Computed values

Compound  Case  Method  Remark  Result
the aqueous equilibrium [Bi(OH)3] + H2O ⇌ [Bi(OH)4]⁻ + H⁺  -  LC-ωPBE-D3(BJ)/SMD//B3LYP-D4 with no outer waters and a literature proton hydration energy  the same calculation in ωB97M-V/SMD missed its lab check; the method's mean absolute error on like measurements is 4.1 log units  pKa at 25 °C 19.5
[Zn(CH2N5)(H2O)5]⁺(aq) ⇌ [Zn(CH2N5)(OH)(H2O)2](aq) + 2 H2O + H⁺(aq)  ligand, in any protonation state: 5-aminotetrazolate  ωB97M-V/SMD//B3LYP-D4 with no outer waters and a literature proton hydration energy  this method missed its lab check; the method's mean absolute error on like measurements is 4.1 log units  pKa at 25 °C 6.5; standard Gibbs energy of reaction at 25 °C 37.1 kJ/mol